Simulation summary

Within r2SCAN, TaSr3O5 [P4/mbm] (remark: the magnetic order is undecided) is found to have a largest atomic magnetic moment of 0.28 μB, a saturation magnetic polarisation Js of 0.00 T, a magnitude of the spin polarization at the Fermi level of 0.00 % and an E(lowest non-FM order) − E(FM) of -1 meV per magnetic atom.
AgTaBa [P-3m1] was studied in r2SCAN (remark: the magnetic order is undecided), where its largest atomic magnetic moment equals 0.28 μB, its saturation magnetic polarisation Js equals 0.01 T, its magnitude of the spin polarization at the Fermi level equals 1 % and its E(lowest non-FM order) − E(FM) equals 1 meV per magnetic atom.
Mn2Ti4Mg [R-3m] was studied in r2SCAN, where its largest atomic magnetic moment equals 3.84 μB, its saturation magnetic polarisation Js equals 0.00 T, its magnitude of the spin polarization at the Fermi level equals 0.00 % and its E(lowest non-FM order) − E(FM) equals -96 meV per magnetic atom.
Within r²SCAN+U, FeZnO2 [Pna21] is found to have a largest atomic magnetic moment of 3.29 μB, a saturation magnetic polarisation Js of 0.00 T and an E(lowest non-FM order) − E(FM) of -28 meV per magnetic atom.
Within r²SCAN+U, IrMnO4 [I41md] (remark: the magnetic order is undecided) is found to have a largest atomic magnetic moment of 2.88 μB, a saturation magnetic polarisation Js of 0.39 T, a magnitude of the spin polarization at the Fermi level of 47 % and an E(lowest non-FM order) − E(FM) of 1.6 meV per magnetic atom.
Within r²SCAN+U, BaYNiO4 [P21/m] (remark: the magnetic order is undecided) is found to have a largest atomic magnetic moment of 1.24 μB, a saturation magnetic polarisation Js of 0.12 T and an E(lowest non-FM order) − E(FM) of -1 meV per magnetic atom.
Mn3YO5 [P3m1] was studied in r2SCAN, where its largest atomic magnetic moment equals 3.93 μB and its saturation magnetic polarisation Js equals 0.00 T.
Within r2SCAN, In3La2Li [P6/mmm] is found to have a largest atomic magnetic moment of 0.18 μB, a saturation magnetic polarisation Js of 0.06 T, a magnitude of the spin polarization at the Fermi level of 3 % and an E(lowest non-FM order) − E(FM) of 10 meV per magnetic atom.
Mn3ScSi [Cmcm] was studied in r2SCAN, where its largest atomic magnetic moment equals 3.65 μB, its saturation magnetic polarisation Js equals 0.00 T and its magnitude of the spin polarization at the Fermi level equals 0.00 %.
Within r2SCAN, IrNi6 [P63/m] is found to have a largest atomic magnetic moment of 0.84 μB, a saturation magnetic polarisation Js of 0.81 T, a magnitude of the spin polarization at the Fermi level of 76 % and an E(lowest non-FM order) − E(FM) of 51 meV per magnetic atom.
Within r2SCAN, Cu5GaO4 [P21/m] is found to have a largest atomic magnetic moment of 0.58 μB, a saturation magnetic polarisation Js of 0.00 T, a magnitude of the spin polarization at the Fermi level of 0.00 % and an E(lowest non-FM order) − E(FM) of -17 meV per magnetic atom.
Within r2SCAN, Y3BaSi2 [C2/m] (remark: the magnetic order is undecided) is found to have a largest atomic magnetic moment of 0.20 μB, a saturation magnetic polarisation Js of 0.03 T and a magnitude of the spin polarization at the Fermi level of 36 %.